[HSE06 hybrid DFT] near-interfacial V_O defect with one H atom added, a-Al2O3 on a-InGaZn4O7, a-InGaZn4O7 side of interface 1, d = 6.4 Å (remark: one site in one model; a metastable level; the glass itself may hold the carrier; the passivant doesn't stay bonded at the defect; includes a wider rearrangement of the stack; this method missed its lab check): transition level above valence band of amorphous InGaZn4O7 (+3/+2) = 2.39 eV, transition level above valence band of amorphous InGaZn4O7 (+2/+1) = 1.64 eV
[r2SCAN meta-GGA] O vacancy decorated with NH near the interface of amorphous HfO2 on amorphous InGaZn4O7, a-InGaZn4O7 side of interface 1, d = 0.6 Å (remark: one site in one model; the glass itself may hold the carrier; the passivant doesn't stay bonded at the defect; includes a wider rearrangement of the stack; the same calculation in HSE06 missed its lab check): transition level above valence band of amorphous InGaZn4O7 (+4/0) = 0.45 eV